First-principles data

Cu₃BiO₄ (I4̄2m) / MACE-MPA-0 (machine-learned potential) / volume per atom: 12.0 Å³ per atom
Cr₆FeNi₅ (Immm) / PET-OMat-S (machine-learned potential) / ΔHf: 0.25 eV per atom
ScNiNO (Pmmm) / PBEsol+DMFT / largest lasting magnetic moment of any d shell in the paramagnetic regime: 1.841 Bohr magnetons / max. instantaneous d moment: 1.893 Bohr magnetons
Tm3PbB (Pm-3m) / r²SCAN / total magnetic moment per atom: 1.10 μB per atom
WSi₄C₅ (R3m) / r²SCAN / ΔHf: -0.11 eV per atom
Pd4Mg3Al (Im-3m) / r²SCAN / volume per atom: 15.2 Å³ per atom
VSn₃S₂Se₆ (P3m1) / r²SCAN+rVV10 / ΔHf: -0.53 eV per atom
LiCuS (Cmcm) / HSE06 / calculated smallest direct gap: 2.137 eV